Crystal  Case  Functional  Average distance between Co and the coordinating ring N of the ligand [Å]  Mean bond length ⟨Co–O$_{w}$⟩ [Å]  Number of hydrogen bonds donated to outer-sphere water molecules  Number of hydrogen bonds donated to the solute by outer-shell water molecules
aqueous [Co(C$_{3}$H$_{4}$N$_{2}$)$_{2}$(H$_{2}$O)$_{4}$]³⁺ ion  octahedral, singlet, ligand bound by 2 ring N, protonated at ring N ×2; ligand, in any protonation state: imidazole  B3LYP-D4/C-PCM with 12 explicit outer waters  1.909  1.943  8  1